Simulation summary

Crystal & Case & Theory & Electronic DOS in a window of about ±0.2 eV centered on the Fermi energy [states/eV per atom] & Fermi velocity averaged over the Fermi surface [10⁵ m/s] & ΔE vs. the undeformed cell [meV atom⁻¹] & Longitudinal stress in uniaxial tension (+) or compression (−) [GPa] \\
\hline
anti-NiAs-type NbN & uniaxial strain ε = +1% along [0001] & DFT-PBEsol & 0.197 & 4.589 & 1.793 & 5.699 \\